r2SCAN, for the best-conducting or the mean polarisation run on Ti2Pd3AgIn2 in Pn-3m (remark: above a zero of ε1 at 1.47 eV that is too damped to count) finished: lowest plasmon energy (best-conducting or mean polarization) = 12.33 eV
r2SCAN+rVV10 run on ZnGa in R-3m, #166 finished: current spin polarisation (positive for majority spin) = 0.0 %, rms electron velocity at the Fermi level = 16.73 10⁵ m/s, minimum plasma frequency over all directions = 8.41 eV, bulk resistivity times mean free path, ρ0λ = 7.3 10⁻¹⁶ Ω m², ρλ along the best axis = 6.3 10⁻¹⁶ Ω m², resistivity scaling figure of merit ρ0 × λ (worst axis) = 11.2 10⁻¹⁶ Ω m²
PBEsol, harmonic run on HfRhSb in P63mc, #186, element: Sb finished: lowest Γ-point optical phonon frequency (PBEsol, negative if imaginary) = 77 1/cm, ω_max(Γ) (PBEsol, no NAC) = 210 1/cm, lowest phonon frequency at cell-doubling q-points (PBEsol, negative if imaginary) = 52 1/cm, most negative phonon frequency (PBEsol, 0 if no imaginary modes) = 0 1/cm, maximum lattice vibrational frequency at the PBEsol level = 215 1/cm, centroid of the PBEsol phonon density of states = 142 1/cm
r2SCAN run on Pd4SiTe in P4/mmm finished: formation enthalpy = -0.5 eV per atom
r2SCAN run on LiGa3 in Pm-3m finished: total magnetic moment per atom = 0.0 Bohr magnetons per atom
r2SCAN run on ThMgTl in P-62m, #189 finished: total magnetic moment per atom = 0.3 Bohr magnetons per atom
r2SCAN run on CoNiBe2 in Pmc21 finished: total magnetic moment per atom = 0.0 Bohr magnetons per atom
phonons alone in r2SCAN, at 300 K run on Mg2Pt4Si in I4/mmm, #139 finished: mean free path of conduction electrons at 300 K with the r2SCAN meta-GGA = 21.8 nm